Calculated properties

Q: What does PBEsol ΔSCF on r2SCAN+rVV10 geometries give for a surface O atom (bonded to H and 2 La, and to C of the adsorbate; 0.3 Å above the adsorbate-free surface's top heavy atom) beside intact adsorbed acetic acid on hydroxyl-covered hexagonal La₂O₃(0001) bearing 10.0 OH groups per square nanometer (adsorption density 0.83 nm⁻²) (remark: its lab check passed, but had no case like this; one of several forms of this termination; the surface is metastable, as it has a lower form; the substrate's O line converged slowly; at best metastable, as a reacted form is lower; a bond of the surface opens; a little less sure, as it converged slowly)?
A: The XPS chemical shift of O 1s from the substrate component is 3.74 eV.

Q: What does ωB97X-D3(BJ) give for the gas-phase protolysis Si(CH3)3(N(CH3)2) + CH3C(O)OH → Si(CH3)3(OC(CH3)(O)) + HN(CH3)2?
A: The length of the new silicon–oxygen bond in the first reaction product is 1.71 Å, the Si–O Mayer bond order in the first product (new bond) is 1.00, the Hirshfeld partial charge on the Si atom of the first product is 0.45 e, the length of the newly formed H–N bond in the second product is 1.01 Å and the Mayer bond order (MBO) of the newly formed H–N bond in the second product is 0.98.

Task: estimate the r2SCAN on r2SCAN+rVV10 geometries result for a C atom (in a molecule with no bond to the surface; bonded to 3 H and Pt; one of 3 alike) of intact adsorbed Pt(MeCp)Me3 on hydroxylated α-Al2O3(0001), with 15.3 bridging OH per nm² (coverage 0.73 per nm²).
Answer: C Bader charge (ground state) -0.11 e, Bader atomic charge q(C) in the core-hole final state, hole charge counted -1.01 e, ΔN_Bader of the adsorbate (core-hole state minus ground state, overestimates charge transfer) 0.05 and spread of the C 1s initial-state shifts across like atoms (highest minus lowest) 0.12 eV

Task: estimate the transition-state theory on RPBE//r2SCAN+rVV10 result for the etch step (*Ge)GeBr3 → *GeBr + GeBr2(g) (GeBr2 leaving) on Ge(111), with one H on each top Ge atom (1.25 nm² cell) (remark: r2SCAN+rVV10 missed its lab check on barriers).
Answer: common logarithm of the barrier-crossing rate coefficient in s⁻¹ at 25 °C -1.0, common logarithm of the barrier-crossing rate coefficient in s⁻¹ at 250 °C 4.9 and common logarithm of the barrier-crossing rate coefficient in s⁻¹ at 600 °C 8.1

Task: estimate the RPBE//r2SCAN+rVV10 result for the etch step (*O)SiF3 + F(g) → *O• + SiF4(g) (F• breaking the last Si-O back bond, from the Si side; once the site has reacted with 1 HF) on a-SiO₂ with 4.1 F/nm² (Si site with initial d(Si–F) = 1.56, 1.56, 1.57 Å and d(Si–O) = 1.60 Å, 1.45 nm² supercell) (remark: not checked against measurements; one patch of a glass that a learned potential made; one site of one small amorphous model; the surface is metastable, as it has a lower form).
Answer: E_ads of the reactant prior to reaction (more negative = stronger binding) -0.16 eV, overall reaction energy, separated reactants to separated products -1.21 eV, reaction energy to the adsorbed products, referenced to the separated reactants, excluding desorption -0.94 eV and desorption energy of the product molecule -0.27 eV

Q: What does rev-vdW-DF2 give for the reaction Al(C2H5)2(EtCp)* → Al(C2H5)2* + (EtCp)* on Al/Ru-terminated RuAl(110) (remark: this method missed its lab check; an adsorbate's ring lies on the surface, and has nearly left its metal)?
A: The activation barrier relative to the adsorbed reactant is 0.16 eV.

Task: estimate the binary-encounter-Bethe (BEB) theory on G0W0 levels//ωB97X-D3(BJ) result for gaseous BaCl2 (name: barium dichloride) (remark: not checked against measurements; too low, as an outer core shell is left out).
Answer: total electron ionization cross section at 100 eV 11.3 Å², total electron ionization cross section at 200 eV 8.21 Å², total electron ionization cross section at 500 eV 4.51 Å² and total electron ionization cross section at 1000 eV 2.66 Å²

Task: estimate the PBEsol on r2SCAN geometries result for Sb_i in amorphous TaC (optimized from starting points in the largest free-volume pockets, avg. over sites) (remark: not checked against measurements; a learned potential made the glass; the glass settled further at some sites).
Answer: solution energy relative to bulk Sb 1.33 eV